{"compound": "ZrO2", "space_group": "P42/nmc", "system": "P substituting for O, 1 in 16", "method": "RPBE", "remark": "doubtful: it includes the strain energy of another functional's geometry", "substitution energy [eV]": 8.07}
{"compound": "LaLuO3 (lanthanum lutetium oxide)", "space_group": "P3m1, trigonal", "system": "Sc at the Lu position, 1 in 6", "method": "SevenNet-0 (machine-learned potential)", "substitution energy [eV]": 0.54}
{"compound": "Sn3Ge4SeTe6", "space_group": "Cm, monoclinic", "system": "Ga at the Ge position (site 1 of 4), 1 in 12", "method": "PET-MAD-S 1.6 (machine-learned potential)", "substitution energy [eV]": -0.38}
{"compound": "SiGe11", "space_group": "P3m1, trigonal", "system": "Sb at the Si position, 1 in 4", "method": "PET-OMat-S (machine-learned potential)", "substitution energy [eV]": 0.36}
{"compound": "SbSI (antimony sulfoiodide)", "space_group": "Pnma, orthorhombic", "system": "Te at the I position, 1 in 8", "method": "PBE+D3(BJ)", "substitution energy [eV]": 1.76}
{"compound": "NiCuAl3", "space_group": "P-3m1, trigonal", "system": "Li at the Cu position, 1 in 6", "method": "PET-OMat-S (machine-learned potential)", "substitution energy [eV]": 0.66}
{"compound": "CdHgSeTe", "space_group": "P3m1", "system": "In substituting for Cd, 1 in 9", "method": "r2SCAN meta-GGA", "substitution energy [eV]": 0.23}
{"compound": "Rb3Cl2Br", "space_group": "P-6m2, hexagonal", "system": "Se at the Br position, 1 in 4", "method": "PW91", "remark": "doubtful: it includes the strain energy of another functional's geometry", "substitution energy [eV]": 2.96}
{"compound": "Sc3AlN4", "space_group": "Pm-3m", "system": "S substituting for N (next to 6 Sc), 1 in 16", "method": "MACE-MPA-0 (machine-learned potential)", "substitution energy [eV]": 1.66}
{"compound": "PbTe (lead telluride)", "space_group": "Fm-3m, cubic", "system": "Sb at the Te position, 1 in 16", "method": "r²SCAN+rVV10", "remark": "doubtful", "substitution energy [eV]": 1.36}
{"compound": "IrO2 (iridium oxide)", "space_group": "P4_2/mnm, tetragonal", "system": "H at the O position, 1 in 16", "method": "DFT (PBE)", "substitution energy [eV]": 2.67}
{"compound": "Ga3AsSb2", "space_group": "P3m1, trigonal", "system": "Sn at the Sb position (site 1 of 2), under +3% of biaxial strain in the (0001) plane ({111} on the underlying cubic axes), 1 in 8", "method": "PET-OMAD-S (machine-learned potential)", "substitution energy [eV]": 0.70}